DFT results

Task: estimate the r2SCAN meta-GGA result for TaNb4 [I4/m].
Answer: modulus of rigidity (G) 34.5 GPa, elastic modulus (E) 97.3 GPa, Poisson's ratio (μ) 0.41, ρ_calc 10.2 g/cm³, B 181 GPa and universal anisotropy 0.99

Task: estimate the r2SCAN meta-GGA result for Y4SbPS2 [P2/m].
Answer: modulus of rigidity (G) 54.1 GPa, elastic modulus (E) 134 GPa, Poisson's ratio (μ) 0.23, ρ_calc 5.00 g/cm³, B 83.6 GPa and universal anisotropy 0.69

Task: estimate the r2SCAN meta-GGA result for CaNi2Si2 [I4/mmm].
Answer: modulus of rigidity (G) 62.7 GPa, elastic modulus (E) 159 GPa, Poisson's ratio (μ) 0.27, ρ_calc 4.69 g/cm³, B 114 GPa and universal anisotropy 0.24

Q: What does r2SCAN+rVV10 give for CuNb2Se4 [P3m1]?
A: The modulus of rigidity (G) is 30.4 GPa, the elastic modulus (E) is 78.2 GPa, the Poisson's ratio (μ) is 0.29, the ρ_calc is 6.61 g/cm³, the B is 58.4 GPa and the universal anisotropy is 2.6.